At the DFT-PBEsol level, TiPd5Si [P4/mmm] shows a shear modulus μ of 82 GPa and a Young's modulus of 217 GPa.
According to DFT (r2SCAN), V3Ta2C4 [C2/m, no. 12] has a shear modulus μ of 166 GPa and a Young's modulus of 412 GPa.
According to DFT (LDA), InZn2AgS4 [I-42m, no. 121] has a shear modulus μ of 26 GPa and a Young's modulus of 70 GPa.
According to r2SCAN+U, elpasolite FeNaRb2F6 has a shear modulus μ of 28 GPa and a Young's modulus of 71 GPa.
At the DFT (r2SCAN) level, NbHf2B6 [P6/mmm, no. 191] shows a shear modulus μ of 232 GPa and a Young's modulus of 541 GPa.
At the DFT (r2SCAN) level, AlSi28C3 [I-43m] shows a shear modulus μ of 63 GPa and a Young's modulus of 157 GPa.
According to DFT (r2SCAN), Au4Cu3 [I4/mmm, no. 139] has a shear modulus μ of 21 GPa and a Young's modulus of 61 GPa.
At the DFT (r2SCAN) level, InCdSbTe [Pmm2, no. 25] shows a shear modulus μ of 17 GPa and a Young's modulus of 45 GPa.